Computed values

Interstitial Cu in As1 In1 Se1 Zn1 (#160) was studied in a hydrogen-like model (on r²SCAN+rVV10's band mass) (remark: a hydrogen-like estimate), where its donor ionization energy ΔED from the conduction band edge equals 0.01 eV and its ionization energy of the deepest defect level, measured from the nearer band edge equals 0.01 eV.

Within r²SCAN+rVV10, against HSE06's band edges, a Pb dopant on a Se site in Ge4 S3 Se1 (#2) is found to have a donor ionization energy ΔED from the conduction band edge of 1.29 eV, an acceptor charge transition level referenced to the VBM of 0.98 eV, an ionization energy of the deepest defect level, measured from the nearer band edge of 0.65 eV, a defect PL peak position of 0.75 eV and a classical barrier for nonradiative carrier capture of 0.61 eV.

A Sb dopant on a Hf site in Ca2 Hf1 O4 (#55) was studied in r²SCAN, against HSE06's band edges, where its donor ionization energy ΔED from the conduction band edge equals 1.70 eV, its acceptor charge transition level referenced to the VBM equals 3.77 eV and its ionization energy of the deepest defect level, measured from the nearer band edge equals 1.70 eV.

Within r²SCAN, against HSE06's band edges, interstitial Ni in Lu3Ga5O12 (Ia-3d) is found to have a donor ionization energy ΔED from the conduction band edge of 1.83 eV and an ionization energy of the deepest defect level, measured from the nearer band edge of 2.21 eV.

A Bi dopant on a Ge site in Ag2 Ge1 Hg1 S2 Te2 (#5) was studied in r²SCAN+rVV10, against HSE06's band edges, where its donor ionization energy ΔED from the conduction band edge equals 0.39 eV, its acceptor charge transition level referenced to the VBM equals 0.61 eV, its ionization energy of the deepest defect level, measured from the nearer band edge equals 0.39 eV, its defect PL peak position equals 0.09 eV and its classical barrier for nonradiative carrier capture equals 0.01 eV.

A vanadium dopant on a Ti site in monoclinic La2Ti2O7 was studied in r²SCAN, against HSE06's band edges, where its donor ionization energy ΔED from the conduction band edge equals 1.56 eV, its acceptor charge transition level referenced to the VBM equals 3.51 eV and its ionization energy of the deepest defect level, measured from the nearer band edge equals 1.56 eV.

Interstitial F in GeSi3 (P-4m2) was studied in r²SCAN, against HSE06's band edges, where its donor ionization energy ΔED from the conduction band edge equals 0.50 eV, its acceptor charge transition level referenced to the VBM equals 0.42 eV and its ionization energy of the deepest defect level, measured from the nearer band edge equals 0.42 eV.

Within r²SCAN+rVV10, against HSE06's band edges, the N vacancy in Hf1 N2 Zn1 (#156) is found to have a donor ionization energy ΔED from the conduction band edge of 0.77 eV, an acceptor charge transition level referenced to the VBM of 2.65 eV and an ionization energy of the deepest defect level, measured from the nearer band edge of 0.77 eV.

Within a hydrogen-like model (on r²SCAN+rVV10's band mass), interstitial Al in monoclinic GaTe (C2/m) (remark: a hydrogen-like estimate) is found to have a donor ionization energy ΔED from the conduction band edge of 0.03 eV.

A N dopant on an O site in pyrochlore-type Sc2Si2O7 was studied in r²SCAN, against HSE06's band edges, where its donor ionization energy ΔED from the conduction band edge equals 4.26 eV, its acceptor charge transition level referenced to the VBM equals 2.09 eV, its ionization energy of the deepest defect level, measured from the nearer band edge equals 2.09 eV, its defect PL peak position equals 2.16 eV and its classical barrier for nonradiative carrier capture equals 0.82 eV.

Within r²SCAN, against HSE06's band edges, interstitial Co in Sr3Ga2O6 (I4/mmm) is found to have a donor ionization energy ΔED from the conduction band edge of 0.29 eV and an ionization energy of the deepest defect level, measured from the nearer band edge of 0.44 eV.

Within r²SCAN, against HSE06's band edges, interstitial Ni in wolframite-type MgMoO4 (P2/c) is found to have a donor ionization energy ΔED from the conduction band edge of 0.31 eV, an acceptor charge transition level referenced to the VBM of 3.75 eV and an ionization energy of the deepest defect level, measured from the nearer band edge of 1.33 eV.

Within r²SCAN, against HSE06's band edges, interstitial Cu in Ge1 S2 (#122) is found to have a donor ionization energy ΔED from the conduction band edge of 1.05 eV, an acceptor charge transition level referenced to the VBM of 2.69 eV and an ionization energy of the deepest defect level, measured from the nearer band edge of 1.05 eV.

A Cr dopant on a Bi site in gamma-Bi2MoO6 was studied in r²SCAN, against HSE06's band edges, where its donor ionization energy ΔED from the conduction band edge equals 1.48 eV and its ionization energy of the deepest defect level, measured from the nearer band edge equals 1.48 eV.

A Fe dopant on a Cu site in Cu2 Hg1 S4 Si1 (#31) was studied in r²SCAN, against HSE06's band edges, where its donor ionization energy ΔED from the conduction band edge equals 0.36 eV, its ionization energy of the deepest defect level, measured from the nearer band edge equals 0.36 eV, its defect PL peak position equals 1.12 eV and its classical barrier for nonradiative carrier capture equals 1.96 eV.

Within r²SCAN, against HSE06's band edges, a Fe dopant on a Si site in As1 Be2 P3 Si2 (#5) is found to have a donor ionization energy ΔED from the conduction band edge of 1.41 eV, an acceptor charge transition level referenced to the VBM of 0.66 eV and an ionization energy of the deepest defect level, measured from the nearer band edge of 0.66 eV.

A Bi dopant on a Se site in Mg1 Se4 Zn3 (#121) was studied in r²SCAN, against HSE06's band edges, where its donor ionization energy ΔED from the conduction band edge equals 2.01 eV, its acceptor charge transition level referenced to the VBM equals 1.54 eV and its ionization energy of the deepest defect level, measured from the nearer band edge equals 1.13 eV.

Within r²SCAN+rVV10, against HSE06's band edges, interstitial O in Ag2 In2 S1 Se3 (#5) is found to have a donor ionization energy ΔED from the conduction band edge of 0.98 eV, an acceptor charge transition level referenced to the VBM of 0.90 eV and an ionization energy of the deepest defect level, measured from the nearer band edge of 0.26 eV.

Interstitial Cu in In1 P1 was studied in a hydrogen-like model (on r²SCAN's band mass) (remark: a hydrogen-like estimate), where its donor ionization energy ΔED from the conduction band edge equals 0.01 eV and its ionization energy of the deepest defect level, measured from the nearer band edge equals 0.01 eV.

A Mn dopant on a Sn site in Bi12 O20 Sn1 (#197) was studied in r²SCAN, against HSE06's band edges, where its donor ionization energy ΔED from the conduction band edge equals 1.22 eV, its acceptor charge transition level referenced to the VBM equals 2.29 eV and its ionization energy of the deepest defect level, measured from the nearer band edge equals 1.22 eV.

Within r²SCAN, against HSE06's band edges, interstitial Cu in Ga3 O12 Sc2 Y3 (#230) is found to have a donor ionization energy ΔED from the conduction band edge of 1.00 eV, an ionization energy of the deepest defect level, measured from the nearer band edge of 2.22 eV and an acceptor charge transition level referenced to the VBM of 4.50 eV.

Within r²SCAN, against HSE06's band edges, a Tl dopant on a Zn site in O1 Zn1 is found to have a donor ionization energy ΔED from the conduction band edge of 0.50 eV and an ionization energy of the deepest defect level, measured from the nearer band edge of 0.50 eV.

Within r²SCAN+rVV10, against HSE06's band edges, a Li dopant on a Zn site in Cd2 Mg1 Se4 Zn1 (#82) is found to have a donor ionization energy ΔED from the conduction band edge of 2.08 eV, an acceptor charge transition level referenced to the VBM of 0.15 eV and an ionization energy of the deepest defect level, measured from the nearer band edge of 0.15 eV.

An As dopant on a S site in B1 MgS was studied in r²SCAN, against HSE06's band edges, where its donor ionization energy ΔED from the conduction band edge equals 2.84 eV, its acceptor charge transition level referenced to the VBM equals 1.47 eV and its ionization energy of the deepest defect level, measured from the nearer band edge equals 1.47 eV.

Within r²SCAN, against HSE06's band edges, interstitial Fe in beta-ZnP2 (P21/c) is found to have a donor ionization energy ΔED from the conduction band edge of 0.76 eV and an ionization energy of the deepest defect level, measured from the nearer band edge of 0.68 eV.

Within r²SCAN, against HSE06's band edges, interstitial F in Hg2Ge2AsP3 (C2) is found to have a donor ionization energy ΔED from the conduction band edge of 0.12 eV, an acceptor charge transition level referenced to the VBM of 0.36 eV and an ionization energy of the deepest defect level, measured from the nearer band edge of 0.12 eV.

Within r²SCAN, against HSE06's band edges, a Cr dopant on an Ag site in chalcopyrite AgInS2 is found to have a donor ionization energy ΔED from the conduction band edge of 0.17 eV, an ionization energy of the deepest defect level, measured from the nearer band edge of 0.17 eV, a defect PL peak position of 1.11 eV and a classical barrier for nonradiative carrier capture of 1.65 eV.

Within r²SCAN, against HSE06's band edges, a C dopant on a N site in Al1 N1 is found to have a donor ionization energy ΔED from the conduction band edge of 4.71 eV, an ionization energy of the deepest defect level, measured from the nearer band edge of 1.90 eV, an acceptor charge transition level referenced to the VBM of 1.90 eV, a classical barrier for nonradiative carrier capture of 3.65 eV and an E_peak of the acceptor emission of 3.06 eV.

Within r²SCAN, against HSE06's band edges, the N vacancy in Hf3 N2 O3 (#63) is found to have a donor ionization energy ΔED from the conduction band edge of 0.71 eV, an acceptor charge transition level referenced to the VBM of 3.95 eV and an ionization energy of the deepest defect level, measured from the nearer band edge of 2.03 eV.

Within r²SCAN, against HSE06's band edges, interstitial Cl in γ-Y2Si2O7 is found to have a donor ionization energy ΔED from the conduction band edge of 4.97 eV, an acceptor charge transition level referenced to the VBM of 2.18 eV and an ionization energy of the deepest defect level, measured from the nearer band edge of 2.18 eV.

Within r²SCAN, against HSE06's band edges, interstitial O in S2 Sn1 (#227) is found to have a donor ionization energy ΔED from the conduction band edge of 1.32 eV and an ionization energy of the deepest defect level, measured from the nearer band edge of 0.76 eV.

Within r²SCAN, against HSE06's band edges, interstitial Ni in wurtzite SiC is found to have a donor ionization energy ΔED from the conduction band edge of 2.32 eV and an ionization energy of the deepest defect level, measured from the nearer band edge of 0.85 eV.